CaMgTeSO8 (P3m1) | vdW-DF3-opt1 (remark: doubtful: the cell and its end members may not have kept one structure) | mixing enthalpy with respect to P-3m1 CaMgS2O8 and P-3m1 CaMgTe2O8 53.82 meV/atom